Q: What does optB88-vdW give for D022 Pd₃In?
A: The mean density of states in a window of roughly ±0.2 eV centred on EF is 0.413 states/eV per atom and the average band velocity magnitude at EF is 6.370 10⁵ m/s.

Q: What does PBEsol+U give for LaRhBiO₆ [P312]?
A: The mean density of states in a window of roughly ±0.2 eV centred on EF is 0.508 states/eV per atom, the spin polarization around the Fermi energy is -67.41 % and the maximum site-projected spin moment is 0.599 Bohr magnetons.